Calculated properties

La₃CuHfS₇ (space group P6₃) / r2SCAN meta-GGA (remark: doubtful: it relaxed to a cell whose proportions differ from the given one's by over 8%) / heat of formation -2.08 eV per atom
Cd₂Zn₅S₇ (space group R3m) / MACE-MPA-0 (machine-learned potential) / heat of formation -0.74 eV per atom
Ce₂Cu₂Cd (space group Immm) / DFT (PBEsol) / heat of formation -0.05 eV per atom
BaIrGa₂ (space group Cmmm) / BEEF-vdW (remark: doubtful: it includes the strain energy of another functional's geometry) / heat of formation -0.44 eV per atom